DFT results

We ran RPBE on S diffusion along the Σ13 (320)[001] symmetric tilt grain boundary in fcc Cu (remark: the same calculation in r2SCAN missed its lab check; may depend on the cell's width) and found that its energy barrier for S interstitial or interstitialcy migration along [001] is 0.81 eV and its energy barrier for S interstitial or interstitialcy migration along [2-30] is 1.12 eV.